a-InGaZnO4 (low density, 5.53 g/cc), O atom (bonded to 1 In and 2 Ga; 3.61 Å from the defect) at interstitial H (charge +1; as a hydroxyl; nearest metals Zn at 2.4 Å, Ga at 2.5 Å, Ga at 2.5 Å, In at 2.6 Å and In at 3.0 Å) by LAK on r2SCAN geometries (remark: such values missed their lab check; a learned potential made the glass) -> quadrupole coupling C_Q of ¹⁷O 5.53 MHz
In-Ga-Zn oxide (amorphous, 1:2:1 metal atomic ratio), O atom (bonded to 1 In, 2 Ga and 1 Zn; 2.53 Å from the defect) at interstitial H (charge +1; as a hydroxyl; nearest metals Ga at 2.4 Å, Ga at 2.4 Å, Zn at 2.4 Å, Ga at 2.7 Å and Zn at 2.8 Å) by HSE06 on r2SCAN geometries (remark: such values missed their lab check; a learned potential made the glass; the sign means little, as η is near 1) -> quadrupole coupling C_Q of ¹⁷O -2.80 MHz
In-Ga-Zn oxide (amorphous, 3:1:2 metal atomic ratio), O atom (bonded to 2 In and 2 Zn at 1.97 to 2.15 Å), sample 6, generated by quenching, no defect introduced by r2SCAN with semicore states (remark: such values missed their lab check; a learned potential made the glass) -> quadrupole coupling C_Q of ¹⁷O 1.29 MHz
amorphous In-Ga oxide (In:Ga = 1:2), O atom (bonded to 2 Ga at 1.82 to 1.85 Å), defect-free, quenched sample 2 by r2SCAN with semicore states (remark: such values missed their lab check; a learned potential made the glass) -> quadrupole coupling C_Q of ¹⁷O 5.14 MHz
amorphous gallium-zinc oxide (1:5 Ga:Zn), O atom (of a hydroxyl; neighbours Zn at 2.05 Å (which has 4 O), Zn at 2.06 Å (3 O), Zn at 2.22 Å (4 O); H at 0.975 Å; 0.98 Å from the defect) at an O vacancy holding two H (charge +2; as one H on metal and a hydroxyl; the missing O was bonded to 4 Zn; nearest metals Zn at 2.1 Å, Zn at 2.2 Å, Zn at 2.3 Å, Zn at 2.8 Å and Zn at 3.7 Å) by r2SCAN (remark: such values missed their lab check; a learned potential made the glass) -> quadrupole coupling C_Q of ¹⁷O -5.53 MHz, field-gradient asymmetry η 0.16
amorphous Ga-Zn oxide (Ga:Zn = 1:1), O atom (bonded to 2 Ga and 1 Zn; 2.75 Å from the defect) at interstitial H (charge -1; as H on metal; nearest metals Ga at 1.6 Å, Ga at 2.2 Å, Ga at 3.0 Å, Zn at 3.1 Å and Zn at 3.3 Å) by HSE06 on r2SCAN geometries (remark: such values missed their lab check; a learned potential made the glass; usually not the lowest form at this charge) -> quadrupole coupling C_Q of ¹⁷O 5.69 MHz
amorphous indium-gallium oxide (3:1 In:Ga), O atom (bonded to 2 In and 1 Ga; to 3 In and 1 Ga without the defect; 1.84 Å from the defect) at interstitial H (charge +1; as a hydroxyl; nearest metals In at 2.4 Å, Ga at 2.7 Å, In at 2.7 Å, In at 2.8 Å and In at 2.9 Å) by LAK on r2SCAN geometries (remark: such values missed their lab check; a learned potential made the glass) -> quadrupole coupling C_Q of ¹⁷O -3.54 MHz
amorphous In-Zn oxide (In:Zn = 1:1), O atom (bonded to 3 In and 1 Zn at 2.05 to 2.20 Å), defect-free, quenched sample 2 by LAK on r2SCAN geometries (remark: such values missed their lab check; a learned potential made the glass) -> quadrupole coupling C_Q of ¹⁷O 1.28 MHz
amorphous In-Ga-Zn oxide (In:Ga:Zn = 1:3:2), O atom (bonded to 2 Ga and 1 Zn; 3.73 Å from the defect) at an O vacancy holding one H (charge -1; as H on metal; the missing O was bonded to 1 Ga and 3 Zn; nearest metals Ga at 1.6 Å, Zn at 1.6 Å, Ga at 2.0 Å, Ga at 3.2 Å and Ga at 3.3 Å) by HSE06 on r2SCAN geometries (remark: such values missed their lab check; a learned potential made the glass; it may ionize in a larger cell; metals trap two of the electrons, and in HSE06 such forms are almost never as stable as charge +1) -> quadrupole coupling C_Q of ¹⁷O 5.29 MHz
In-Ga-Zn oxide (amorphous, 3:1:1 metal atomic ratio), O atom (bonded to 2 In and 2 Ga at 1.89 to 2.28 Å), sample 4, generated by quenching, no defect introduced by HSE06 on r2SCAN geometries (remark: such values missed their lab check; a learned potential made the glass) -> quadrupole coupling C_Q of ¹⁷O 1.64 MHz
amorphous indium-zinc oxide (1:3 In:Zn), O atom (bonded to 4 Zn at 1.91 to 2.18 Å), sample 3, generated by quenching, no defect introduced by r2SCAN (remark: such values missed their lab check; a learned potential made the glass) -> quadrupole coupling C_Q of ¹⁷O 2.71 MHz, field-gradient asymmetry η 0.57
amorphous Ga2O3, O atom (bonded to 3 Ga; 3.97 Å from the defect) at an O vacancy holding two H (charge 0; as two H on metals; the missing O was bonded to 3 Ga; nearest metals Ga at 1.7 Å, Ga at 1.9 Å, Ga at 2.1 Å, Ga at 2.9 Å and Ga at 3.2 Å) by LAK on r2SCAN geometries (remark: such values missed their lab check; a learned potential made the glass) -> quadrupole coupling C_Q of ¹⁷O 5.68 MHz